LAK predicts that substitutional Mg on the Bi site in CABB double perovskite (1 in 4) (remark: doubtful: it includes the strain energy of another functional's geometry) has a substitutional energy of -1.4 eV.